Calculations on Ag substituting for Rh in ScRh2Pt (space group P4/mmm) (6.25% Ag) with r2SCAN yield a cell parameter a of 3.948 Å, a c of 3.900 Å, a mean distance between the dopant and its 12 nearest neighbours of 2.816 Å and a per-atom volume change ΔV/V_0 of 0.746 %.
With r2SCAN, we obtain for Fe substituting for Bi in Ta3Bi2S6 (space group P63/mcm) (1 in 8) a cell parameter a of 5.750 Å, a c of 16.92 Å, a mean distance between the dopant and its 2 nearest neighbours of 2.272 Å and a per-atom volume change ΔV/V_0 of -2.814 %.
Calculations on the point defect Ga_In in cubic AuInSn (space group F-43m) (on 1 of 8 sublattice sites) with r2SCAN yield a cell parameter a of 6.606 Å, a mean distance between the dopant and its 4 nearest neighbours of 2.784 Å and a per-atom volume change ΔV/V_0 of -1.177 %.
With r2SCAN, we obtain for orthorhombic Ca3GaIn (space group Cmcm) a cell parameter a of 5.329 Å, a length of lattice vector b of 20.89 Å, a c of 5.328 Å, a crystal density of 3.413 g/cc, a mean nearest-neighbour distance of 3.207 Å and a minimum atomic pair distance r_min of 3.182 Å.
Measurements on Ti4P3 (I-43d) find a = 7.43 Å (cubic). With r2SCAN, we obtain for Ti4P3 (space group I-43d) a cell parameter a of 7.411 Å.
Calculations on In7P2As2Sb3 (space group P1) with PBEsol yield a cell parameter a of 4.383 Å, a length of lattice vector b of 9.806 Å and a c of 10.77 Å.
Calculations on the point defect S_Se (site 2 of 3) in a sheet of CuNb2Se6 (on 1 of 18 sublattice sites) with r2SCAN yield a cell parameter a of 3.404 Å, a length of lattice vector b of 18.70 Å, a thickness between the outermost atoms of 3.855 Å, a mean distance between the dopant and its 3 nearest neighbours of 2.405 Å and an areal strain based on area per atom of -0.410 %.
With r2SCAN, we obtain for the point defect C_N (site 2 of 8) in trigonal Hf3N8TiZr4 (space group P3m1) (doped with 4.17% carbon) a cell parameter a of 3.146 Å, a c of 21.70 Å, a mean distance between the dopant and its 6 nearest neighbours of 2.269 Å and a per-atom volume change ΔV/V_0 of 0.331 %.
Calculations on triclinic Mo3TaW5 (space group P-1) with r2SCAN yield a cell parameter a of 5.265 Å, a length of lattice vector b of 7.107 Å and a c of 8.240 Å.
With r2SCAN, we obtain for Sc3RuGa2Al3 (space group P31m) a cell parameter a of 6.632 Å and a c of 4.153 Å.
Calculations on the point defect Sb_S (site 3 of 4) in triclinic MgMo3S4 (space group P-1) (on 1 of 16 sublattice sites) with r2SCAN yield a cell parameter a of 6.609 Å, a length of lattice vector b of 6.624 Å, a c of 6.801 Å, a mean distance between the dopant and its 6 nearest neighbours of 2.804 Å and a per-atom volume change ΔV/V_0 of 2.113 %.
Calculations on monoclinic As3B2In2Sb (space group Cm) with r2SCAN yield a cell parameter a of 12.94 Å, a length of lattice vector b of 3.815 Å, a c of 7.031 Å, a crystal density of 5.790 g/cc, a mean nearest-neighbour distance of 2.258 Å and a conventional unit-cell parameter β of 99.03 degrees.